Computed values

quartz (SiO<sub>2</sub>) (P3<sub>2</sub>21), carbon at the oxygen position next to an oxygen vacancy defect, overall spin moment 1 μB when the defect charge is +3, 0 μB when it is +2, metastable arrangement when it is +2 by HSE06 hybrid DFT (remark: one charge is never the lowest (negative U); the pair isn't bound at some charges; an unsure charge correction) → (3+/2+) thermodynamic transition level above the valence band edge 2.34 eV, (3+/2+) thermodynamic transition level below the conduction band edge 5.48 eV
tetragonal SrTiO3 (I4/mcm), Cu on Ti's site, net spin 1 μB at charge 0 and 2 μB at charge -1, in a metastable form at charge 0 by HSE06 hybrid DFT (remark: may be a broken-symmetry spin state; depends on the cell's size; the host itself traps this carrier about as well; may include a distortion of the host itself) → (0/1-) thermodynamic transition level above the valence band edge 0.17 eV, (0/1-) thermodynamic transition level below the conduction band edge 3.18 eV
ordered Ga<sub>0.75</sub>Al<sub>0.25</sub>P (P-43m), sodium in an interstitial position, ordered alloy by r2SCAN with HSE06 band edges + a hydrogenic model with r2SCAN's band mass (remark: a lower state may be missing) → (1+/0) thermodynamic transition level above the valence band edge 2.25 eV, (1+/0) thermodynamic transition level below the conduction band edge 0.04 eV
diamond-cubic Ge (Fd-3m), aluminum substitutional next to a sulfur substitutional, energetically preferred configuration in each charge state by HSE06 hybrid DFT → (0/1-) thermodynamic transition level above the valence band edge 0.64 eV, pressure coefficient of the (0/-1) transition level relative to the valence band maximum -10 meV/GPa, pressure coefficient of the depth of the (0/-1) charge transition level below the conduction band edge 61 meV/GPa